compound, symmetry, system, functional, remark, result
ZrFeOs₂B₂, Cmmm, -, MS-B86bl, -, N(E) within ~0.4 eV of E_F 0.522 states/eV per atom; spin polarization near E_F -24.24 %; largest local spin magnetic moment μ_spin 1.930 Bohr magnetons
alpha-FeMoO₄, -, "Co_Fe defect (site 1 of 2), 1 out of 4", r2SCAN meta-GGA, -, cell parameter a 9.631 Å; unit-cell edge length b 8.824 Å; cell length c 7.648 Å; average distance from the dopant site to its 6 nearest neighbors 2.064 Å; relative change in mean atomic volume -0.339 %
FeRh₂Al₈, -, "(001) thin film, thickness t ≈ 11 Å (ordered-cell indices)", vdW-DF-C09, not the ground state; doubtful, spin polarization near E_F 6.22 %
CaAgAuSiS₄, C2, -, mBJ, -, average electron effective mass 0.40 m₀
Y₂Rh₃Si, P6₃/mmc, "(101̄0) surface, d_slab = 9.5 Å", DFT (PBEsol), -, workfunction 3.30 eV
Pt₃Ni₅, P4/mmm, "(110) surface, d_slab = 7.5 Å", HSE06 hybrid DFT, -, N(E) within ~0.2 eV of E_F 0.318 states/eV per atom; spin polarization near E_F -4.75 %; largest local spin magnetic moment μ_spin 1.365 Bohr magnetons
NbZnGa, P4/nmm, -, r2SCAN+SOC, -, enthalpy of formation -0.26 eV/atom
Ir₂CoZn, P4mm, "(110) surface, d_slab = 3.8 Å", BEEF-vdW, -, net magnetization 0.69 μB per atom
La2CuZn4Al3, P-4m2, "neutral Cu-on-Al antisite (5-fold site), 30-atom cell", HSE12, -, N(E) within ~0.4 eV of E_F 0.391 states/eV per atom
Zr₂MoFe₃, R3̄m, "Nb_Zr defect, 1 out of 12", HSE06 hybrid DFT, -, N(E) within ~0.4 eV of E_F 0.507 states/eV per atom; spin polarization near E_F -2.45 %; net spin magnetic moment per cell 1.946 Bohr magnetons; largest local spin magnetic moment μ_spin 3.014 Bohr magnetons
LiAuS₂, C2/m, "(100) surface, d_slab = 6.7 Å", r2SCAN meta-GGA, -, E_surf 0.22 J/m²
FePt2Au, -, "(11-20) film, about 8 Å thick, with Cu for the outermost Au", DFT (PBEsol), -, mean nearest-neighbor separation 2.538 Å; thickness excluding van der Waals radii 6.574 Å; nearest-neighbour distance from a substitution site to the rest of the slab 2.564 Å
Zr2TiVN4, R3m, -, HSE06 hybrid DFT, -, N(E) within ~0.4 eV of E_F 0.364 states/eV per atom
HfTi₅In₆, Immm, "(001) surface, d_slab = 6.3 Å", HSE12, -, N(E) within ~0.2 eV of E_F 0.775 states/eV per atom
LaLuO₃, P6₃/mmc, "V_Lu⁰ defect, simulation box of 30 atoms", DFT (PBEsol), -, net spin magnetic moment per cell 3 Bohr magnetons; largest local spin magnetic moment μ_spin 0.291 Bohr magnetons
YNp₃H₈, Pm3̄m, -, r2SCAN meta-GGA, "doubtful: the cells may be in different spin or electronic states, so their differences needn't come from the stated change", volume 12.6 Å^3/atom
Rb₂PdBr₄Cl₂, I4/mmm, "V_Cl⁰ defect, simulation box of 36 atoms", DFT-LDA, -, computed E_gap (HOMO-LUMO) 0.132 eV
FeCoPt₄Ni₄, P4mm, "(110) surface, d_slab = 5.6 Å", PET-OMat-S (machine-learned potential), -, E_surf 2.18 J/m²
Y3RhGa3Si2, P-62m, -, DFT (PBEsol), -, bulk modulus B 106 GPa
MgZn2N2, P-3m1, "(10-11) surface, 12.8 Å film", PET-OMat-S (machine-learned potential), -, E_surf 0.88 J/m²
Cd₄ZnS₄Se, Imm2, "(010) surface, d_slab = 4.1 Å", DFT (PBEsol), -, computed smallest valence-to-conduction band gap at the same k-point 1.987 eV
Ta₄Rh₃, P6/mmm, "V_Ta⁰ defect (15-fold site), simulation box of 28 atoms", OFR2, -, N(E) within ~0.4 eV of E_F 0.733 states/eV per atom
Mo₄S₂Se₅Te, Pm, "Se_S⁰ defect (site 2 of 2), 24 atoms per supercell, pure elements as reference", r2SCAN+D3(BJ)+SOC, doubtful: it includes the strain energy of another functional's geometry, E_f 0.44 eV
Ba₂Rh₅Ge₄, Fmmm, -, r2SCAN+SOC, -, N(E) within ~0.4 eV of E_F 0.408 states/eV per atom